Simulation summary

* CuScZr$_2$S$_6$ (P$\bar{3}$1m, #162): r²SCAN theoretical density 3.94 g/cm3, E$_{hull}$ (compound itself excluded from the hull) 60 meV per atom, cohesive energy of the solid 5.34 eV per atom
* SrBe3O4 (P-62c): GGA-PBEsol theoretical density 3.67 g/cm3
* NiMnO$_2$ (R$\bar{3}$m, #166): GGA-PBE theoretical density 6.10 g/cm3, E$_{hull}$ (compound itself excluded from the hull) 278 meV per atom, cohesive energy of the solid 4.71 eV per atom
* Ca$_2$LuRuO$_6$ (Pna2$_1$, #33): r²SCAN theoretical density 6.03 g/cm3, E$_{hull}$ (compound itself excluded from the hull) 25 meV per atom, cohesive energy of the solid 5.90 eV per atom